DFT results

amorphous In-Ga-Zn-O (In:Ga:Zn = 3:2:1), O atom (neighbours Zn at 1.93 Å (which has 4 O), Zn at 1.96 Å (5 O), Zn at 1.97 Å (4 O), In at 2.08 Å (5 O)), undefected host, quenched structure no. 3, broadening width 1 eV, energies corrected to reproduce the experimental peak in ZnO | r2SCAN with half a core hole (remark: such values missed their lab check; a learned potential made the glass) | onset of the O K-edge absorption (where the cross-section reaches 0.25 Mb) 532.27 eV | centroid of the O K-edge absorption (over 528 to 548 eV) 538.97 eV | peak energy of the O K-edge absorption (1st of 3 peaks) 536.1 eV | peak energy of the O K-edge absorption (2nd of 3 peaks) 539.4 eV | peak energy of the O K-edge absorption (3rd of 3 peaks) 546.5 eV
MoSi2 (space group I4/mmm), dissolved Hf, rich limits set by the pure elements or spontaneous vacancies, ignoring other compounds | optB86b-vdW on r2SCAN geometries (remark: the same calculation in r2SCAN missed its lab check; may not be converged with the cell's size; this route is in doubt) | equilibrium activation energy of diffusion by Mo vacancies, from its most stable site (Mo-rich) 9.39 eV | equilibrium activation energy of diffusion by Mo vacancies, from its most stable site (Si-rich) 7.93 eV
orthorhombic Hf0.5Zr0.5O2 sandwiched between W(001) electrodes with 6.0 additional O atoms/nm², W atom (bonded to 1 H at 1.86 Å and 10 W at 2.69 to 3.28 Å; bonded to the added H; 3.1 Å into the electrode from the electrode's outer plane that the polarization points towards) at interstitial H (3.1 Å into the electrode from the electrode's outer plane that the polarization points away from) in a stack | PBEsol ΔSCF on r2SCAN geometries (remark: atoms' shifts narrowly missed their lab check; one small model of the interface; the stack has a lower, rebuilt form) | core-level W 4f7/2 binding energy (from the Fermi level, calibrated to one measured line) 31.15 eV | core-level W 4f binding-energy shift (relative to the mean line inside the electrode without the defect) 0.10 eV | initial-state part of the W 4f shift (relative to the mean line inside the electrode without the defect) 0.11 eV | final-state (screening) part of the W 4f shift (relative to the mean line inside the electrode without the defect) -0.01 eV
CaF2 (space group Fm-3m), interstitial Au | r2SCAN with HSE06 band edges (remark: a lower state may be missing; the guest may have taken a host atom's site) | zero phonon line (hole capture at charge -1) 5.67 eV | relaxation energy (hole capture at charge -1) 2.13 eV | emission width at 300 K (hole capture at charge -1) 0.82 eV
single Al adatom at an A-type step on Al(111) with In in every other edge site | RPBE (remark: the same calculation in r2SCAN+rVV10 missed its lab check on metal adatoms; the adatom is metastable, as it's lower once it enters or rearranges the surface; the added element's arrangement is assumed) | adsorption energy at the step's foot, from the free atom (negative if bound) -2.865 eV
homogeneous gas reaction in which RhHF5 and AlH3 swap ligands to yield RhH2F4 and AlH2F | ωB97X-D3(BJ) | Al-H distance (reacting bond in the second reactant) 1.59 Å | Al-H Mayer bond order (reacting bond in the second reactant) 0.95 | Hirshfeld charge on the Al in the second reactant 0.49 e
β-Si3N4(0001) with 6.0 NH2 and 6.0 NH per nm², after adding 5.3 HCl per nm², one impact of a neutral 25 eV Ar atom, normally incident, aim offset 0.1 Å from the highest Si atom, line passing H (4.1 Å above the top) at 1.22 Å and H (3.1 Å above the top) at 0.33 Å, slab 0 K, at peak projectile force | r2SCAN+rVV10 on r2SCAN geometries (remark: not checked against measurements; one trajectory, not a mean) | potential energy (relative to the slab at rest and the projectile far away) 5.88 eV
amorphous indium-gallium oxide (3:1 In:Ga), O atom (bonded to 4 In; 2.79 Å from the defect) at interstitial H (charge -1; as a hydroxyl; nearest metals Ga at 2.4 Å, In at 2.6 Å, In at 2.7 Å, In at 2.8 Å and In at 2.9 Å) | HSE06 on r2SCAN geometries (remark: such values missed their lab check; a learned potential made the glass; metals trap two of the electrons, and in HSE06 such forms are almost never as stable as charge +1; includes a lasting rearrangement of the glass) | quadrupole coupling C_Q of ¹⁷O -2.32 MHz